Simulation summary

Formula; Case; Method; Shortest bond length from Zn to the ligand's ring N [Å]; Longest bond length from Zn to the ligand's ring N [Å]; Bond length R(Zn–OH) [Å]; Distance between zinc and the coordinated water oxygen [Å]
[Zn(CH2N5)2(OH)(H2O)]− in water; "distorted tetrahedral, singlet, ligand bound by 2 ring N; ligand, in any protonation state: 5-aminotetrazolate"; B3LYP-D4/C-PCM with no outer waters; 2.002; 2.012; 1.899; 2.162